Simulation summary

ordered W0.5Mo0.5Ge0.5Si1.5 (P4mm), +1.2% equibiaxial strain in (001) by GGA-PBE => volume 14.4 Å³ per atom
ordered Sc0.5In0.5N (P4/mmm) by LDA => volume 11.5 Å³ per atom
HfZrO4 (P-4m2), -1.6% biaxial strain in the (110) plane by PBE0@PBE => computed min. direct gap 6.986 eV
Sn5C3 (tin carbide) (P-43m) by r²SCAN => near-Fermi-level density of states (DOS, window half-width ≈ 0.2 eV) 0.172 states/eV per atom
AlCl3 (aluminum trichloride), sheet by r2SCANh => electron affinity 1.85 eV
anatase TiO2 (I41/amd), at 9 GPa by GW (G₀W₀@PBE) => computed energy band gap 3.52 eV [experimental value: TiO2 (anatase, I41/amd) at ambient pressure: band gap = 3.2 eV (bulk value)]
ordered Mg0.25Hg0.75O (Pm) by GGA-PBEsol => volume 16.0 Å³ per atom
Nb9Fe2Ni2Si (niobium iron nickel silicide) (I4/mcm) by GGA-PBE => volume 15.8 Å³ per atom
ordered W0.5Mo0.5O2 (Pnc2) by RPBE => heat of formation -1.78 eV per atom
KCaCO3F (P-6m2) by HSE06 => computed min. direct gap 6.065 eV
GeSi2N4 (R3m), -1.5% uniaxial strain along [0001] by HSE03 => computed energy band gap 3.54 eV
Cu6SeTe5 (P3m1), at a pressure of 1.5 GPa by MACE-MPA-0 (machine-learned potential) => volume 23.5 Å³ per atom
intermetallic Au2Bi (P63/mmc) by GGA-PBEsol => density ρ 15.71 g/cm³, mean nearest-neighbour (NN) spacing 2.869 Å, unit-cell parameter a 5.064 Å, lattice constant c 5.738 Å, average Bi-site bond length (11 nearest neighbors) 3.095 Å [experimental value: Au2Bi (maldonite, Fd-3m): density = 15.7 g/cm³ (calculated from X-ray cell)]
Cd2HfPbO6 (cadmium hafnium lead oxide) (I4/m) by SevenNet-0 (machine-learned potential) => volume 13.7 Å³ per atom
Zr2CN (P4/mmm) by revPBE => near-Fermi-level density of states (DOS, window half-width ≈ 0.2 eV) 0.250 states/eV per atom, mean Fermi velocity ⟨vF⟩ 8.054 10⁵ m/s
Ba2MnFeO6 (barium manganese iron oxide) (P4/mmm) by r2SCAN+rVV10 => computed energy band gap 0.00 eV
4H-cadmium(II) iodide by r2SCAN+rVV10 => GH 9.46 GPa, polycrystalline Young's modulus (Hill) 24.27 GPa, ΔE relative to R-3m -0.01 meV atom⁻¹ [experimental value: CdI2 (CdI2 type, P-3m1): shear modulus = 8.51 GPa (298 K, Hill average of single-crystal elastic constants, Brillouin scattering)]
intermetallic RhCuAl2 (P4mm) by revTPSS (remark: doubtful: it includes the strain energy of another functional's geometry) => heat of formation -0.47 eV per atom
V (vanadium) (Im-3m) by GGA-PBEsol => Poisson's ratio (Hill) 0.401, longitudinal sound velocity vl (polycrystalline) 6.243 km/s, vt (polycrystal) 2.538 km/s, elastic Debye temperature θD 363.4 K [experimental value: Poisson's ratio = 0.36 (bcc), longitudinal speed of sound = 6000 m/s, or 6 km/s (bcc), transverse speed of sound = 2774 m/s (293 K), Debye temperature = 399 K (0 K, from elastic constants)]
La5AlO9 (lanthanum aluminum oxide) (P3m1) by LDA => volume 14.6 Å³ per atom
KPdF3 (potassium palladium fluoride) (Pm-3m) by GGA-PBEsol => GH 20.21 GPa, polycrystalline Young's modulus (Hill) 55.86 GPa, elastic stiffness c11 134.5 GPa, elastic stiffness c12 51.17 GPa, elastic stiffness c44 11.87 GPa, Poisson's ratio (Hill) 0.382
KLaSn2O6 (P4/mmm), -1.6% biaxial strain in the (100) plane by GGA-PBEsol => lattice constant c 8.045 Å, density ρ 6.484 g/cm³, mean nearest-neighbour (NN) spacing 2.164 Å, shortest La–neighbor distance in the first coordination shell 2.651 Å, longest center-to-vertex distance in the La coordination polyhedron 2.853 Å, strain perpendicular to the (100) plane 0.971 %
B2 cesium fluoride by PBE+D3(BJ) => GH 9.15 GPa, polycrystalline Young's modulus (Hill) 24.70 GPa, elastic stiffness c11 73.36 GPa, elastic stiffness c12 4.32 GPa, elastic stiffness c44 2.04 GPa [experimental value: CsF (NaCl structure, Fm-3m): shear modulus = 9.61 GPa (polycrystal, 298 K, Voigt-Reuss-Hill average of single-crystal constants, from single-crystal elastic constants), Young's modulus = 25.41 GPa (polycrystal, 298 K, Voigt-Reuss-Hill average of single-crystal constants, from single-crystal elastic constants)]
CsAsF6 (cesium hexafluoroarsenate) (R-3), lattice parameters set to CsSbF6 values by LDA => computed min. direct gap 5.483 eV